DFT results

Na3LiV4O12 (C2); WC (remark: doubtful: it includes the strain energy of another functional's geometry); alloy formation enthalpy from the C2/c parent compounds NaVO3 and LiVO3: 2.452 meV per atom
V4Li3NaO12 (C2, No. 5); DFT-PBEsol (remark: doubtful: the cell and its end members may not have kept one structure); alloy formation enthalpy from the C2/c parent compounds NaVO3 and LiVO3: 0.914 meV per atom